| Formula | Space group | Case | Theory | Remark | Result | observed |
|---|---|---|---|---|---|---|
| FeIr2Pd(11-20) | R3m | 4.0 Å thick | MACE-MPA-0 (machine-learned potential) | - | surface energy 2.4 J/m² | - |
| GeHfNi | P63mc | - | BEEF-vdW | doubtful: it includes the strain energy of another functional's geometry | formation energy -0.7 eV per atom | - |
| Ti3V | Cmcm | (010) surface, 8.4 Å film | PBEsol | - | density of states within about 0.2 eV of the Fermi level 1.577 states/eV per atom | - |
| C3Mo4N5Ti4 | P3m1 | W_Mo defect (site 2 of 4), x_W = 8.33% | r²SCAN | - | density of states within about 0.4 eV of the Fermi level 0.489 states/eV per atom | - |
| CaIrFeGe2 | I-4m2 | (100) surface, 6.1 Å film | HSE06 | - | net magnetic moment 0.5 μB per atom | - |
| NbSc2Zn | P4/mmm | Mo_Nb defect, substitution level 1/8 | r²SCAN | doubtful: the average over energy may be far from the value at the Fermi level itself, and can even change the other way | density of states within about 0.4 eV of the Fermi level 0.847 states/eV per atom | - |
| As4Cd4Ge3P4Si | P1 | - | SevenNet-l3i5 (machine-learned potential) | - | bulk modulus 59 GPa | - |
| Ag3Au2La3(10-10) | P-62m | 19.3 Å thick | HSE06 | doubtful | density of states within about 0.2 eV of the Fermi level 0.583 states/eV per atom | - |
| BiCuMg14 | P-6m2 | - | LDA | - | density of states within about 0.4 eV of the Fermi level 0.405 states/eV per atom | - |
| O5SrV2 | P21/m | Rb_Sr defect, substitution level 1/4 | HSE06 | - | calculated gap between filled and empty levels 0.000 eV | - |
| YFe4Ge2 | - | (100) film, about 7 Å thick, with Si for the outermost Ge | r²SCAN | - | density of states within about 0.2 eV of the Fermi level 0.798 states/eV per atom; spin polarisation near the Fermi level -31.19 %; largest spin moment on one atom 2.658 μB | - |
| barium bismuthate | P-1 | Sb_Bi defect (site 2 of 2), substitution level 1/6 | r²SCAN | - | substitution energy -2.3 eV | - |
| N2Sc4Se3 | C2/m | Ge_N defect, substitution level 1/6 | r²SCAN | - | net spin moment of the cell 1 μB; largest spin moment on one atom 0.296 μB | - |
| Mo4Nb3 | R-3 | Ta_Nb defect, substitution level 1/12 | r²SCAN | - | lattice constant a 12.01 Å; lattice constant c 5.558 Å; mean distance from the doped site to its 8 nearest neighbours 2.785 Å; change in volume per atom -0.020 % | - |
| Ba2HIO | - | thin film exposing the (100) face, slab thickness of about 12 Å, indexed in the ordered cell, Ba atoms nearest the surface replaced with Pb | HSE06 | - | calculated band gap 3.1 eV | - |
| GaAl4N5 | I-4 | (100) surface, 13.9 Å film | HSE06 | - | electron affinity 4.5 eV | - |
| Ag2BaSe2SiTe2(110) | Fmm2 | 10.9 Å thick | HSE06 | - | surface energy 0.2 J/m² | - |
| HfZr2(001) | Cmcm | 7.6 Å thick | GAM | - | work function 4.1 eV | - |
| LaRh4Sn6(001) | I-42m | 4.8 Å thick | HSEsol | - | density of states within about 0.2 eV of the Fermi level 0.370 states/eV per atom | - |
| LaMgPd4Sc2(11-20) | R-3m | 6.8 Å thick | PBEsol | - | surface energy 1.3 J/m² | - |
| AuSn2 | C2/c | - | vdW-DF2 | - | density of states within about 0.2 eV of the Fermi level 0.431 states/eV per atom | - |
| AgCu5Ni(11-20) | R3m | 6.5 Å thick | PBEsol | - | work function 4.5 eV | - |
| Sb4Sc3Y | Cmmm | - | r²SCAN | - | density of states within about 0.4 eV of the Fermi level 0.153 states/eV per atom | - |
| CoHf2Ni3Si4 | P-4m2 | - | PET-OMat-S (machine-learned potential) | - | bulk modulus 176 GPa | - |
| NaLi2Lu3Rh3Sb3 | Imm2 | - | SevenNet-0 (machine-learned potential) | - | shear modulus (Hill average) 18.14 GPa; Young's modulus (Hill average) 51.37 GPa; highest zone-centre vibration of the computed cell 345.3 cm⁻¹; energy of mixing from LiLuRhSb and NaLuRhSb in the F-43m structure -0.223 meV/atom; Poisson's ratio (Hill average) 0.416; longitudinal speed of sound in a polycrystal 3.680 km/s | - |
| magnesium germanide(10-10) | P-62m | 12.3 Å thick | PBEsol | - | work function 3.7 eV | - |
| mercury indium sulfide | I41/amd | S_i⁰ defect, 28 atoms per supercell | r2SCAN+D3(BJ)-ATM | - | calculated gap between filled and empty levels 0.000 eV | - |
| rocksalt lithium iodide(110) | - | 4.2 Å thick | r²SCAN | - | ionization potential 6.3 eV | LiI (Fm-3m): ionisation energy 7.3 eV (photoemission threshold) |
| AlInN4Sc2(110) | P4mm | 8.9 Å thick | HSE06 | - | calculated smallest direct gap 2.303 eV | - |
| WTiO4 | - | (110) film, about 7 Å thick ({100} on the underlying tetragonal axes), with Se for the outermost O | HSE06 | doubtful: this k-mesh is coarse for a metal | electron affinity 5.1 eV | - |
| Cd6MgSe8Zn | I-4m2 | H_i⁰ defect, 32-atom supercell, referenced to the pure elements | MACE-MPA-0 (machine-learned potential) | - | formation energy 1.2 eV | - |
| Au9LaZn3 | P-1 | Zn_Au⁰ defect (12-fold site), 26 atoms per supercell | r²SCAN | - | density of states within about 0.4 eV of the Fermi level 0.329 states/eV per atom | - |